| compound | case | method | remark | result |
|---|---|---|---|---|
| amorphous GaZnO_x (Ga/Zn = 5/1) | Ga atom (with a share of the trapped electrons; neighbours O at 1.88, 1.92 and 1.94 Å; nearest metal Ga at 2.41 Å; 3.23 Å from the defect) at interstitial H (charge -1; as a hydroxyl; nearest metals Ga at 2.3 Å, Ga at 2.4 Å, Ga at 2.4 Å, Ga at 2.9 Å and Ga at 3.0 Å) | LAK on r²SCAN geometries | such values missed their lab check; a learned potential made the glass; metals trap two of the electrons, and in HSE06 such forms are almost never as stable as charge +1; the sign means little, as η is near 1 | C_Q(⁷¹Ga) 34.6 MHz; EFG asymmetry parameter η 0.98 |
| amorphous In-Ga-Zn oxide (In:Ga:Zn = 1:3:2) | Ga atom (bonded to 4 O at 1.81 to 1.89 Å) (the lower in coupling of 2 such), defect-free, quenched sample 4 | LAK on r²SCAN geometries | such values missed their lab check; a learned potential made the glass; the sign means little, as η is near 1 | C_Q(⁷¹Ga) 13.8 MHz |
| amorphous InGaZnO4 | Ga atom (bonded to 5 O; 3.48 Å from the defect) at an O vacancy holding two H (charge 0; as two H on metals; the missing O was bonded to 1 Ga and 2 Zn; nearest metals Zn at 1.5 Å, Zn at 2.7 Å, Zn at 2.8 Å, Zn at 3.5 Å and Ga at 3.5 Å) | HSE06 on r²SCAN geometries | such values missed their lab check; a learned potential made the glass; the structure isn't a minimum in HSE06; includes a lasting rearrangement of the glass | C_Q(⁷¹Ga) -13.9 MHz |
| amorphous InGaO_x (In/Ga = 3/1) | Ga atom (bonded to 4 O at 1.79 to 1.89 Å), quenched structure 3, no defects | r²SCAN with semicore states | such values missed their lab check; a learned potential made the glass | C_Q(⁷¹Ga) 21.0 MHz |
| amorphous multicomponent oxide with In, Ga and Zn cations in a mole ratio of 1:2:1 | Ga atom (bonded to 4 O; 2.89 Å from the defect) at an O vacancy holding one H (charge -1; as H on metal; the missing O was bonded to 3 In and 1 Ga; nearest metals Ga at 2.3 Å, In at 2.3 Å, In at 2.4 Å, In at 2.5 Å and Zn at 3.1 Å) | LAK on r²SCAN geometries | such values missed their lab check; a learned potential made the glass; it may ionize in a larger cell; metals trap two of the electrons, and in HSE06 such forms are almost never as stable as charge +1; includes a lasting rearrangement of the glass | C_Q(⁷¹Ga) -15.9 MHz |
| amorphous multicomponent oxide with In, Ga and Zn cations in a mole ratio of 10:1:1 | Ga atom (bonded to 4 O at 1.82 to 1.89 Å), quenched structure 1, no defects | HSE06 on r²SCAN geometries | such values missed their lab check; a learned potential made the glass | C_Q(⁷¹Ga) -21.7 MHz |
| amorphous In-Ga-Zn oxide (In:Ga:Zn = 2:2:1) | Ga atom (bonded to 5 O; to 4 O without the defect; 2.37 Å from the defect) at interstitial H (charge +1; as a hydroxyl; nearest metals Ga at 2.4 Å, In at 2.6 Å, In at 2.7 Å, In at 3.0 Å and Ga at 3.3 Å) | r²SCAN | such values missed their lab check; a learned potential made the glass; includes a lasting rearrangement of the glass | C_Q(⁷¹Ga) -15.6 MHz; EFG asymmetry parameter η 0.44 |
| Ga₂O₃ in the amorphous phase | Ga atom (bonded to 4 O at 1.81 to 1.88 Å), quenched structure 4, no defects | r²SCAN | such values missed their lab check; a learned potential made the glass | C_Q(⁷¹Ga) -20.0 MHz; EFG asymmetry parameter η 0.39 |
| amorphous In-Ga-Zn oxide (In:Ga:Zn = 3:1:1) | Ga atom (bonded to 4 O at 1.83 to 1.93 Å), defect-free, quenched sample 1 | r²SCAN | such values missed their lab check; a learned potential made the glass | C_Q(⁷¹Ga) -16.9 MHz; EFG asymmetry parameter η 0.55 |
| amorphous GaZnO_x (Ga/Zn = 1/1) | Ga atom (bonded to 4 O; 2.71 Å from the defect) at interstitial H (charge +1; as a hydroxyl; nearest metals Ga at 2.2 Å, Zn at 2.4 Å, Zn at 2.5 Å, Zn at 2.6 Å and Ga at 2.7 Å) | r²SCAN | such values missed their lab check; a learned potential made the glass | C_Q(⁷¹Ga) 11.3 MHz; EFG asymmetry parameter η 0.56 |
| amorphous InGaO_x (In/Ga = 1/1) | Ga atom (bonded to 5 O at 1.83 to 1.98 Å), quenched structure 2, no defects | r²SCAN with semicore states | such values missed their lab check; a learned potential made the glass | C_Q(⁷¹Ga) 22.8 MHz |
| amorphous multicomponent oxide with In, Ga and Zn cations in a mole ratio of 2:1:1 | Ga atom (bonded to 6 O; to 5 O without the defect; 2.83 Å from the defect) at interstitial H (charge +1; as a hydroxyl; nearest metals In at 2.6 Å, In at 2.8 Å, Ga at 2.8 Å, In at 2.9 Å and Ga at 3.1 Å) | r²SCAN | such values missed their lab check; a learned potential made the glass; the sign means little, as η is near 1 | C_Q(⁷¹Ga) 4.1 MHz; EFG asymmetry parameter η 0.98 |
| amorphous In-Ga oxide (In:Ga = 1:5) | Ga atom (neighbours O at 1.82, 1.87, 1.90 and 1.92 Å; nearest metal Ga at 2.80 Å; 2.12 Å from the defect) at an O vacancy (charge +2; the missing O was bonded to 3 Ga; nearest metals Ga at 1.7 Å, Ga at 2.1 Å, Ga at 2.2 Å, Ga at 2.4 Å and Ga at 3.2 Å) | r²SCAN | such values missed their lab check; a learned potential made the glass | C_Q(⁷¹Ga) 22.3 MHz; EFG asymmetry parameter η 0.84 |